First-principles data

At the r2SCAN+D4 level, rhombohedral Cd2Zn2S3Te (R3m) (-2% biaxial strain in the (0001) plane) shows a strain-induced change in total energy of 6.488 meV atom⁻¹ and a mean in-plane normal stress in the tension-positive convention of -2.201 GPa.
At the r2SCAN level, triclinic MgCdGe2P3As (P1) (+4.5% uniaxial strain along [010]) shows a strain-induced change in total energy of 10.32 meV atom⁻¹ and a uniaxial stress σ (positive in tension) of 3.337 GPa.
According to PBEsol, tetragonal ZnBeSe2 (I-42d) (+3% shear strain between [110] and [001]) has a strain-induced change in total energy of 2.789 meV atom⁻¹ and a tangential stress of 1.537 GPa.
According to MACE-MPA-0 (machine-learned potential), Y2NiAg (Amm2) (+2.25% shear strain between [001] and [100]) has a strain-induced change in total energy of 1.164 meV atom⁻¹ and a tangential stress of 0.732 GPa.
According to optB86b-vdW, trigonal KGeO6I (P312) (+1.2% uniaxial strain along [1-100]) has a strain-induced change in total energy of 0.842 meV atom⁻¹ and a uniaxial stress σ (positive in tension) of 1.624 GPa.
According to MACE-MPA-0 (machine-learned potential), rhombohedral Cs3PS3 (R3m) (+1.5% uniaxial strain along [1-100], other dimensions held) has a strain-induced change in total energy of 0.504 meV atom⁻¹ and a uniaxial stress σ (positive in tension) of 0.296 GPa.
According to r2SCAN+D4, rhombohedral Ga5Al2As4Sb3 (R3m) (-1% biaxial strain in the (10-10) plane) has a strain-induced change in total energy of 2.167 meV atom⁻¹ and a mean in-plane normal stress in the tension-positive convention of -1.406 GPa.
According to MACE-MPA-0+D3(BJ) (machine-learned potential), monoclinic HfZr2TiO8 (Pm) (+3% biaxial strain in the (001) plane, other dimensions held) has a strain-induced change in total energy of 26.20 meV atom⁻¹ and a mean in-plane normal stress in the tension-positive convention of 6.447 GPa.